Computed values

r2SCAN+rVV10 shifted to the HSE06 gap predicts that NaGeCl$_3$ (P2$_1$/c) has an index of refraction at 34° to the a-axis for a wavelength of 589 nm of 1.84, a refractive index (589 nm, 19° from c) of 1.87 and an index of refraction for b-polarized light (589 nm) of 1.94. r2SCAN shifted to the HSE06 gap gives AlBe$_2$LiS$_4$ (I$\bar{4}$2m) a refractive index for 589 nm light polarised normal to the c axis of 2.20 and an index of refraction along c at a wavelength of 589 nm of 2.21. r2SCAN shifted to the HSE06 gap gives TiSrSi$_2$O$_7$ (Cmcm) a refractive index n$_a$ at 589 nm of 1.73, an index of refraction for b-polarized light (589 nm) of 1.82 and an index of refraction along c at a wavelength of 589 nm of 1.71. r2SCAN shifted to the HSE06 gap gives PmCeO$_2$Te (I4mm) a refractive index for 589 nm light polarised normal to the c axis of 2.45 and an index of refraction along c at a wavelength of 589 nm of 2.32. r2SCAN+rVV10 shifted to the HSE06 gap predicts that MnLiNaTe$_2$ (P3m1) has a refractive index for 589 nm light polarised normal to the c axis of 2.55 and an index of refraction along c at a wavelength of 589 nm of 2.56. r2SCAN+rVV10 shifted to the HSE06 gap predicts that PuBi$_2$Rb$_3$Te$_6$ (C2/m) has an index of refraction at 589 nm for light polarized perpendicular to the ab-plane of 2.71, an index of refraction for b-polarized light (589 nm) of 3.06 and a refractive index n$_a$ at 589 nm of 3.08. r2SCAN+U shifted to the HSE06 gap gives RuCo$_2$Ba$_3$O$_9$ (Cm) an index of refraction at 9° to the a-axis for a wavelength of 589 nm of 2.43, a refractive index for 589 nm light polarised at an angle of 7° to the b-axis of 2.46 and a refractive index (589 nm, nearly ⊥ ab plane) of 2.65. r2SCAN shifted to the HSE06 gap gives Li$_8$PoO$_6$ (R$\bar{3}$) a refractive index for 589 nm light polarised normal to the c axis of 1.98 and an index of refraction along c at a wavelength of 589 nm of 2.02. r2SCAN+rVV10 shifted to the HSE06 gap predicts that GdAtBr$_2$ (C2/m) has a refractive index (589 nm, 35° from c) of 1.93, an index of refraction at 49° to the a-axis for a wavelength of 589 nm of 2.02 and an index of refraction for b-polarized light (589 nm) of 2.04. r2SCAN+U shifted to the HSE06 gap predicts that Ni2MnGeO6 (R3) has a refractive index for 589 nm light polarised normal to the c axis of 2.60 and an index of refraction along c at a wavelength of 589 nm of 2.64. r2SCAN+rVV10 shifted to the HSE06 gap predicts that C$_{10}$H$_8$Br$_2$N$_2$Pd (C2/c) has a refractive index (589 nm, 23° from c) of 1.70, an index of refraction for b-polarized light (589 nm) of 2.25 and an index of refraction at 44° to the a-axis for a wavelength of 589 nm of 2.36. r2SCAN shifted to the HSE06 gap predicts that K$_3$CaAs$_2$O$_8$ (C2/m) has an index of refraction for b-polarized light (589 nm) of 1.63, a refractive index (589 nm, 15° from c) of 1.66 and an index of refraction at 22° to the a-axis for a wavelength of 589 nm of 2.07. r2SCAN shifted to the HSE06 gap gives Zn$_2$SrK$_2$O$_4$ (C2/m) an index of refraction at 19° to the a-axis for a wavelength of 589 nm of 1.74, an index of refraction for b-polarized light (589 nm) of 1.78 and a refractive index (589 nm, 60° from c) of 1.86. r2SCAN shifted to the HSE06 gap with spin–orbit coupling predicts that ZnTl$_2$Br$_4$ (P2$_1$/m) has an index of refraction for b-polarized light (589 nm) of 2.13, a n(589 nm) nearly ⊥ bc of 2.18 and a refractive index (589 nm, 7° from c) of 2.26. r2SCAN+rVV10 shifted to the HSE06 gap predicts that TeSe$_2$ (R$\bar{3}$m) has a refractive index for 589 nm light polarised normal to the c axis of 5.48 and an index of refraction along c at a wavelength of 589 nm of 4.46. r2SCAN+U shifted to the HSE06 gap predicts that WInLiF$_6$ (C2/c) has a refractive index (589 nm, 41° from c) of 1.73, an index of refraction for b-polarized light (589 nm) of 1.76 and an index of refraction at 42° to the a-axis for a wavelength of 589 nm of 1.85.